Calculated properties

Formula	System	Method	Remark	Result
reaction Ni(iPr-amd)* + H* → Ni* + HiPr-amd* on Ni/Si-terminated NiSi(010) (axes b < a < c)	HiPr-amd: N,N'-diisopropylacetamidine, iPr-amd: N,N'-diisopropylacetamidinate	harmonic transition-state theory on RPBE//rev-vdW-DF2	may include a sideways shift of the top layer, which this method favours	log10 of the forward rate coefficient in s⁻¹ per surface site at 200 °C, for unit coverages of the reactants -0.1; log10 of the forward rate coefficient in s⁻¹ per surface site at 300 °C, for unit coverages of the reactants 2.2; log10 of the forward rate coefficient in s⁻¹ per surface site at 400 °C, for unit coverages of the reactants 3.9
the reaction N2H4* → NH2NH* + H* on Ru(0001) precovered with 11.8 F per nm²	1.02 nm² cell	harmonic transition-state theory on r²SCAN+rVV10//rev-vdW-DF2	the same calculation in rev-vdW-DF2 missed its lab check on clean surfaces' barriers; the barrier may be too high, as the path starts above the reactants' lowest state	log10 kf(200 °C) in s⁻¹ -11.3; log10 kf(300 °C) in s⁻¹ -7.0; log10 kf(400 °C) in s⁻¹ -3.9; log10 kb (s⁻¹ per site, unit coverages) at 300 °C 1.0
surface reaction CH₃CH₂I_ads → C₂H₅_ads + I_ads on Rh(111) with 6.0 × 10¹⁴ cm⁻² of preadsorbed Cl	supercell area of 1.01 nm²	harmonic transition-state theory on r²SCAN+rVV10//rev-vdW-DF2	the same calculation in rev-vdW-DF2 missed its lab check on clean surfaces' barriers; the slab's lower magnetic state isn't used	log10 kf(200 °C) in s⁻¹ 2.6; log10 kf(300 °C) in s⁻¹ 4.3; log10 kf(400 °C) in s⁻¹ 5.4; log10 kb (s⁻¹ per site, unit coverages) at 300 °C -2.7
CNH(a) → NH(a) + C(a), NiAl(100), Al termination	-	harmonic transition-state theory on RPBE//rev-vdW-DF2	-	log10 kf(200 °C) in s⁻¹ 2.7; log10 kf(300 °C) in s⁻¹ 4.6; log10 kf(400 °C) in s⁻¹ 5.9; log10 kb (s⁻¹ per site, unit coverages) at 300 °C -3.1
surface reaction Zn(C₂H₅)Cl_ads → ZnCl_ads + C₂H₅_ads over Ir(111)	-	harmonic transition-state theory on RPBE//rev-vdW-DF2	a bond is so stretched that an adsorbate may be little more than its pieces	log10 kf(200 °C) in s⁻¹ 4.4; log10 kf(300 °C) in s⁻¹ 5.6; log10 kf(400 °C) in s⁻¹ 6.4
the reaction SiH3Cl* → SiH3* + Cl* on Si-terminated Mo3Si(110) precovered with 8.9 Cl per nm²	1.35 nm² cell	harmonic transition-state theory on r²SCAN+rVV10//rev-vdW-DF2	the same calculation in rev-vdW-DF2 missed its lab check on clean surfaces' barriers; the saddle has no imaginary mode on a rigid slab; the layer rearranges into a higher form than its reference, and a lower one may exist; DFT didn't follow the whole path	log10 kf(200 °C) in s⁻¹ -20.2; log10 kf(300 °C) in s⁻¹ -14.9; log10 kf(400 °C) in s⁻¹ -11.3; log10(reaction probability per collision from the gas) at 300 °C, site blocking by the layer ignored -27.1
the reaction Al(N(CH3)2)3I* → Al(N(CH3)2)2I* + N(CH3)2* on Al/Cu-terminated η2-CuAl(001) (axes b < c < a)	-	harmonic transition-state theory on rev-vdW-DF2	this method missed its lab check on barriers; DFT didn't follow the whole path	log10 kf(200 °C) in s⁻¹ 5.1; log10 kf(300 °C) in s⁻¹ 6.6; log10 kf(400 °C) in s⁻¹ 7.6; log10 kb (s⁻¹ per site, unit coverages) at 300 °C 2.8
the reaction (CH3)3CNH2* → CH3C(CH2)(CH3)NH2* + H* on Mo(110) precovered with 1.7 PhEt per nm²	1.75 nm² cell, PhEt: ethylbenzene	harmonic transition-state theory on optB88-vdW//rev-vdW-DF2	the same calculation in rev-vdW-DF2 missed its lab check on clean surfaces' barriers; the layer rearranges into a higher form than its reference, and a lower one may exist; the search may have missed a lower arrangement of the layer; may be too fast, as any rise to the separated fragments isn't counted	log10 kf(200 °C) in s⁻¹ 3.1; log10 kf(300 °C) in s⁻¹ 4.7; log10 kf(400 °C) in s⁻¹ 5.8